Simulation summary

1. aqueous [Ge(C6H5O)(OH)5]²⁻, octahedral, singlet, ligand bound by 1 phenolic O; ligand, in any protonation state: phenolate: B3LYP-D4/C-PCM with no outer waters oxygen–hydrogen bond length for the most positive hydrogen 0.967 Å, zero-point energy correction 420.0 kJ/mol, coordination number of germanium 6
2. [Sn(C6H6O7)(H2O)] in aqueous solution, distorted seesaw, singlet, ligand bound by 1 alcohol OH and 2 carboxyl O, protonated at carboxyl O and coordinated alcohol O; ligand, in any protonation state: citrate: B3LYP-D4/C-PCM with no outer waters oxygen–hydrogen bond length for the most positive hydrogen 0.977 Å, zero-point energy correction 402.3 kJ/mol, coordination number of tin 4
3. [Ce(C9H6NO)(H2O)6]²⁺ complex in water, square antiprismatic, doublet, ligand bound by 1 phenolic O and 1 ring N; ligand, in any protonation state: 8-hydroxyquinolinate: B3LYP-D4/C-PCM with no outer waters oxygen–hydrogen bond length for the most positive hydrogen 0.970 Å, zero-point energy correction 709.9 kJ/mol, coordination number of cerium 8
4. aqueous [Fe(C2H5O7P2)(H2O)4]⁻, octahedral, quintet, ligand bound by 2 phosphoryl O, protonated at alcohol O and phosphoryl O; ligand, in any protonation state: 1-hydroxyethane-1,1-diphosphonate: B3LYP-D4/C-PCM with no outer waters oxygen–hydrogen bond length for the most positive hydrogen 0.971 Å, zero-point energy correction 510.4 kJ/mol, coordination number of iron 6